DFT results

orthorhombic CdAlSbS in Pmn21, #31 / a fit to the RPA's screening (on r2SCAN's bands) / inverse range of the screening: 1.16 Å⁻¹